Relaxed structures from a DFT study of AlI3 adsorbed on Al/Co-terminated CoAl(110) precovered with 14.3 Al per nm²

They can include metastable forms and reference structures, such as a clean host or a free molecule. Learned potentials proposed many of the starting structures, and made any amorphous part.

A slab (Al46Co32I3), relaxed in rev-vdW-DF2 with the first 32 atoms held:
81
Lattice="9.8332 0 0 -3.2777 9.2708 0 0 0 25" pbc="T T F"
Al 0 0 6
Co 2.458 0 6
Al 4.917 0 6
Co 7.375 0 6
Co -0.819 2.318 6
Al 1.639 2.318 6
Co 4.097 2.318 6
Al 6.555 2.318 6
Al -1.639 4.635 6
Co 0.819 4.635 6
Al 3.278 4.635 6
Co 5.736 4.635 6
Co -2.458 6.953 6
Al 0 6.953 6
Co 2.458 6.953 6
Al 4.917 6.953 6
Co 0.819 1.159 8.007
Al 3.278 1.159 8.007
Co 5.736 1.159 8.007
Al 8.194 1.159 8.007
Al 0 3.477 8.007
Co 2.458 3.477 8.007
Al 4.917 3.477 8.007
Co 7.375 3.477 8.007
Co -0.819 5.794 8.007
Al 1.639 5.794 8.007
Co 4.097 5.794 8.007
Al 6.555 5.794 8.007
Al -1.639 8.112 8.007
Co 0.819 8.112 8.007
Al 3.278 8.112 8.007
Co 5.736 8.112 8.007
Al 0.008 -0.001 10.02
Co 2.459 0.001 10.014
Co -0.821 2.319 9.994
Al 1.639 2.315 10.016
Co 4.1 2.316 10.014
Al 6.557 2.323 10.013
Co 0.815 4.638 10.003
Al 3.28 4.636 10.016
Co 5.735 4.635 10.014
Al 8.188 4.643 10.023
Al 4.92 6.946 10.02
Co -2.459 6.953 10.021
Al -0.009 6.957 10.023
Co 2.457 6.954 9.995
Al 1.634 9.268 10.013
Co 4.103 9.267 9.996
Co 5.753 1.147 12.019
Co 0.844 1.155 12.049
Al 3.284 1.179 12.044
Al 8.203 1.167 11.998
Al -0.023 3.473 11.992
Co 2.434 3.494 12.041
Al 4.9 3.464 12.044
Co 7.353 3.495 12.046
Al 1.634 5.817 11.992
Co 4.109 5.772 12.048
Co 0.794 8.126 12.046
Al 3.273 8.101 11.998
Co -0.818 5.793 12.083
Al 6.559 5.807 12.065
Al -1.65 8.105 12.065
Co 5.73 8.116 12.057
Al 6.646 2.192 14.01
Al 1.786 9.229 14.01
Al 9.681 0.054 14.055
Al 1.458 2.482 14.055
Al -1.514 4.577 14.084
Al 3.064 4.751 14.054
Al 0.095 6.856 14.084
Al 4.817 7.077 14.054
Al 2.449 0.039 14.664
Al 5.699 4.629 14.663
Al 3.994 2.391 15.008
Al 8.956 2.284 15.36
Al 2.471 7.019 15.355
Al 6.35 0.729 16.351
I 4.374 2.122 17.721
I 8.472 1.724 17.949
I 2.843 7.662 17.944

A slab (Al46Co32I3), relaxed in rev-vdW-DF2 with the first 32 atoms held:
81
Lattice="9.8332 0 0 -3.2777 9.2708 0 0 0 25" pbc="T T F"
Al 0 0 6
Co 2.458 0 6
Al 4.917 0 6
Co 7.375 0 6
Co -0.819 2.318 6
Al 1.639 2.318 6
Co 4.097 2.318 6
Al 6.555 2.318 6
Al -1.639 4.635 6
Co 0.819 4.635 6
Al 3.278 4.635 6
Co 5.736 4.635 6
Co -2.458 6.953 6
Al 0 6.953 6
Co 2.458 6.953 6
Al 4.917 6.953 6
Co 0.819 1.159 8.007
Al 3.278 1.159 8.007
Co 5.736 1.159 8.007
Al 8.194 1.159 8.007
Al 0 3.477 8.007
Co 2.458 3.477 8.007
Al 4.917 3.477 8.007
Co 7.375 3.477 8.007
Co -0.819 5.794 8.007
Al 1.639 5.794 8.007
Co 4.097 5.794 8.007
Al 6.555 5.794 8.007
Al -1.639 8.112 8.007
Co 0.819 8.112 8.007
Al 3.278 8.112 8.007
Co 5.736 8.112 8.007
Al 4.917 0.004 10.023
Al 1.641 2.314 10.017
Co 4.098 2.317 10.017
Al 6.552 2.316 10.023
Co 9.013 2.317 9.991
Co 0.818 4.637 9.993
Al 3.282 4.635 10.017
Co 5.737 4.64 10.009
Al 8.187 4.635 10.018
Al 4.923 6.949 10.022
Co -2.456 6.951 10.02
Al -0.002 6.96 10.018
Co 2.459 6.954 9.991
Al -3.272 9.266 10.022
Co -0.824 9.268 10.009
Co 4.101 9.268 10.005
Co 0.835 1.144 12.046
Al 3.273 1.147 12.023
Al 8.212 1.167 11.99
Al -0.009 3.474 11.985
Al 4.926 3.485 12.023
Co 7.353 3.478 12.039
Co -0.81 5.788 12.047
Al 1.638 5.803 11.984
Co 4.116 5.785 12.046
Co 0.81 8.133 12.038
Al 3.276 8.093 11.99
Co 5.741 1.155 12.093
Co 2.465 3.472 12.054
Al 6.573 5.809 12.069
Al -1.647 8.09 12.069
Co 5.729 8.117 12.076
Al 1.433 2.491 14.045
Al -1.489 4.583 14.035
Al 3.046 4.771 14.045
Al 0.099 6.83 14.035
Al 9.7 0.065 14.079
Al 6.779 2.16 14.075
Al 4.81 7.058 14.079
Al 1.863 9.112 14.075
Al 2.476 0.02 14.645
Al 4.108 2.311 14.552
Al 5.723 4.613 14.644
Al -0.794 2.345 15.418
Al 2.439 6.919 15.418
Al -0.767 5.76 16.464
I 7.245 7.055 17.732
I -0.762 3.289 17.915
I 1.566 6.581 17.918

A slab (Al46Co32I3), relaxed in rev-vdW-DF2 with the first 32 atoms held:
81
Lattice="9.8332 0 0 -3.2777 9.2708 0 0 0 25" pbc="T T F"
Al 0 0 6
Co 2.458 0 6
Al 4.917 0 6
Co 7.375 0 6
Co -0.819 2.318 6
Al 1.639 2.318 6
Co 4.097 2.318 6
Al 6.555 2.318 6
Al -1.639 4.635 6
Co 0.819 4.635 6
Al 3.278 4.635 6
Co 5.736 4.635 6
Co -2.458 6.953 6
Al 0 6.953 6
Co 2.458 6.953 6
Al 4.917 6.953 6
Co 0.819 1.159 8.007
Al 3.278 1.159 8.007
Co 5.736 1.159 8.007
Al 8.194 1.159 8.007
Al 0 3.477 8.007
Co 2.458 3.477 8.007
Al 4.917 3.477 8.007
Co 7.375 3.477 8.007
Co -0.819 5.794 8.007
Al 1.639 5.794 8.007
Co 4.097 5.794 8.007
Al 6.555 5.794 8.007
Al -1.639 8.112 8.007
Co 0.819 8.112 8.007
Al 3.278 8.112 8.007
Co 5.736 8.112 8.007
Al 4.92 0.007 10.03
Co 7.373 0.002 10.019
Al 1.637 2.31 10.002
Co 4.094 2.32 10.014
Al 6.55 2.313 10.03
Co 9.006 2.31 9.989
Co 0.809 4.643 9.986
Al 3.284 4.64 10.002
Co 5.745 4.635 10.012
Al 8.187 4.636 10.026
Co -2.452 6.949 10.03
Al -0.003 6.96 10.026
Co 2.463 6.963 9.989
Al 4.926 6.952 10.02
Al -3.274 9.262 10.02
Co -0.816 9.262 10.012
Al -0.008 3.466 11.947
Al 1.646 5.806 11.947
Co 0.831 1.149 12.023
Al 3.268 1.162 12.01
Al 8.215 1.16 12.012
Co 2.445 3.486 12.013
Al 4.91 3.485 12.009
Co 4.11 5.787 12.023
Al 3.283 8.092 12.012
Co 5.734 1.161 12.14
Co 7.349 3.472 12.059
Co -0.799 5.779 12.115
Al 6.571 5.804 12.073
Al -1.642 8.094 12.073
Co 0.815 8.138 12.059
Co 5.738 8.11 12.075
Al 1.478 2.474 13.986
Al -1.475 4.484 14.042
Al 3.076 4.735 13.986
Al 0.195 6.85 14.041
Al 9.757 0.02 14.074
Al 6.801 2.154 14.128
Al 4.872 7.02 14.075
Al 1.875 9.094 14.128
Al 4.142 2.287 14.514
Al 2.498 0.083 14.641
Al 5.672 4.571 14.639
Al -0.757 2.171 15.447
Al 2.615 6.944 15.446
Al 1.037 4.48 15.829
I -1.283 6.122 16.512
I 0.068 2.603 17.929
I 2.485 6.024 17.928

A slab (Al46Co32I3), relaxed in rev-vdW-DF2 with the first 32 atoms held:
81
Lattice="9.8332 0 0 -3.2777 9.2708 0 0 0 25" pbc="T T F"
Al 0 0 6
Co 2.458 0 6
Al 4.917 0 6
Co 7.375 0 6
Co -0.819 2.318 6
Al 1.639 2.318 6
Co 4.097 2.318 6
Al 6.555 2.318 6
Al -1.639 4.635 6
Co 0.819 4.635 6
Al 3.278 4.635 6
Co 5.736 4.635 6
Co -2.458 6.953 6
Al 0 6.953 6
Co 2.458 6.953 6
Al 4.917 6.953 6
Co 0.819 1.159 8.007
Al 3.278 1.159 8.007
Co 5.736 1.159 8.007
Al 8.194 1.159 8.007
Al 0 3.477 8.007
Co 2.458 3.477 8.007
Al 4.917 3.477 8.007
Co 7.375 3.477 8.007
Co -0.819 5.794 8.007
Al 1.639 5.794 8.007
Co 4.097 5.794 8.007
Al 6.555 5.794 8.007
Al -1.639 8.112 8.007
Co 0.819 8.112 8.007
Al 3.278 8.112 8.007
Co 5.736 8.112 8.007
Co 2.459 0.001 10.014
Al 4.914 0 10.016
Co -0.818 2.317 9.994
Al 1.637 2.313 10.013
Co 4.094 2.32 10.014
Al 6.555 2.32 10.016
Co 0.814 4.64 9.996
Al 3.282 4.638 10.013
Co 5.735 4.635 10.013
Al 8.186 4.636 10.02
Al 4.925 6.95 10.022
Co -2.458 6.953 10.021
Al -0.003 6.96 10.02
Co 2.46 6.952 9.995
Al -3.272 9.264 10.022
Co 4.101 9.268 10.003
Co 0.84 1.141 12.044
Co 5.76 1.142 12.04
Al 3.293 1.171 12.044
Al 8.217 1.163 11.993
Al -0.01 3.469 11.998
Co 2.441 3.489 12.021
Al 4.91 3.457 12.043
Co 7.35 3.481 12.048
Al 1.642 5.806 11.998
Co 4.122 5.781 12.045
Co 0.807 8.134 12.048
Al 3.282 8.089 11.992
Co -0.814 5.791 12.057
Al 6.566 5.802 12.065
Al -1.643 8.1 12.065
Co 5.734 8.114 12.083
Al 1.546 2.443 14.01
Al 3.129 4.681 14.01
Al 9.71 0.057 14.084
Al 6.734 2.155 14.054
Al -1.489 4.582 14.054
Al 0.098 6.829 14.054
Al 4.818 7.052 14.084
Al 1.852 9.157 14.053
Al 2.496 0.007 14.666
Al 5.743 4.599 14.663
Al 4.198 2.246 15.007
Al -0.764 2.352 15.357
Al 2.441 6.89 15.357
Al 1.845 3.912 16.351
I 3.822 2.509 17.719
I -0.278 2.923 17.947
I 2.093 6.249 17.949
